crystal & space group & functional & remark & result \\
\hline
scheelite-type HfGeO₄ & - & G0W0 with the Bethe-Salpeter equation (from r²SCAN) & - & lowest direct excitonic transition energy from G₀W₀ and the Bethe–Salpeter equation 6.42 eV; calculated electron–hole binding energy counted in the optical gap E_opt 0.55 eV \\
Li₂CaSiO₄ & I4̄2m, #121 & G0W0 with the Bethe-Salpeter equation (from r²SCAN) & - & lowest direct excitonic transition energy from G₀W₀ and the Bethe–Salpeter equation 8.26 eV; calculated electron–hole binding energy counted in the optical gap E_opt 0.82 eV \\
ilmenite-type MgSnO₃ & - & G0W0 with the Bethe-Salpeter equation (from r²SCAN) & - & lowest direct excitonic transition energy from G₀W₀ and the Bethe–Salpeter equation 5.20 eV; calculated electron–hole binding energy counted in the optical gap E_opt 0.34 eV \\
Ca₂ZrTiGe₂O₁₀ & P1̄, #2 & G0W0 with the Bethe-Salpeter equation (from r²SCAN) & - & lowest direct excitonic transition energy from G₀W₀ and the Bethe–Salpeter equation 4.20 eV; calculated electron–hole binding energy counted in the optical gap E_opt 1.46 eV \\
Ba3In2O5Cl2 & I4/mmm & G0W0 with the Bethe-Salpeter equation (from r²SCAN) & - & lowest direct excitonic transition energy from G₀W₀ and the Bethe–Salpeter equation 3.93 eV; calculated electron–hole binding energy counted in the optical gap E_opt 0.35 eV \\
LaMoN₃ & R3c, #161 & G0W0 with the Wannier-Mott model (from r²SCAN) & with the binding by the Wannier-Mott model & lowest direct excitonic transition energy from G₀W₀ and the Bethe–Salpeter equation 2.22 eV \\